Compound, Space group, Case, Method, Remark, Result
NbMoCu₂Al₄, "C2, #5", -, r2SCAN, -, V/N 15 Å³/atom
YAl12, Fm-3m, -, PBEsol, -, E_form 0.4 eV atom⁻¹
Mn₄FeRu₃Ni₄Al₄, "P4̄3m, #215", fixed Mn₄FeRu₃Ni₄Ga₄ cell, r2SCAN, -, computed electronic band gap 0.0 eV
HfPdCuIn, "F4̄3m, #216", -, PBEsol, without LO-TO splitting, highest optical phonon frequency at Γ 163 cm^-1